DFT results

Task: estimate the r²SCAN+rVV10 result for a gain peak (mostly the antisymmetric deformation of CH3 bonded to Si) in the infrared difference spectrum (after less before, reacting groups only, field normal to the surface, 20 cm-1 line width) of the step SiH3CH3(g) → SiH2CH3* + H* (at the two atoms of one dimer (bare Ge and bare Ge)) on otherwise H-terminated Si(001)-2×1 (simulation cell of 2.4 nm²) (remark: the product may have lower forms).
Answer: harmonic frequency 1437 cm^-1